DFT results

Calculations on a periodically repeated stack of (001)-oriented TiO2 and SnO2 layers on a common anatase lattice (3 and 1 cation planes in turn, stress-free, space group P-4m2, the ideal anatase cell's axes a ≤ b, single domain at 0 K and fixed strain) with DFT (LDA) (remark: the same calculation in r2SCAN+rVV10 missed its lab check) yield a cross-plane relative permittivity ε_r between applied fields of ±1 MV/cm of 17.9, a polarization change ΔP_⊥ under 1 MV/cm applied normal to the layers of 1.49 μC cm⁻² and a W_st (1 MV/cm, E ⊥ layers) of 0.75 J/cm³. Calculations on a lone Co adatom on 1.5% biaxially compressed Cu(100) with DFT-PBEsol (remark: not checked against measurements) yield an E_d (hopping, easiest direction) of 0.721 eV and an energy barrier for the exchange mechanism with a surface atom of 1.005 eV. With RPBE, we obtain for a Sc-on-Cu substitution in theta-Al2Cu (remark: not checked against measurements) a minimum principal component of the elastic dipole tensor (positive = expansive) of 2.7 eV, an intermediate principal elastic dipole component (sign convention: positive = expansive) of 11.2 eV and a largest principal value of the elastic dipole tensor (positive for lattice expansion) of 18.2 eV. With RPBE-D3//r2SCAN+rVV10, we obtain for CF2-adsorbed hydroxylated bixbyite Y2O3 (111) surface, 3.1 bridging OH groups/nm² (associative (non-dissociative) adsorption at 0.52 nm⁻²) (remark: not checked against measurements; at best metastable, as a reacted form is lower in r2SCAN+rVV10) an adsorption energy E_ads (negative = exothermic) of -1.76 eV.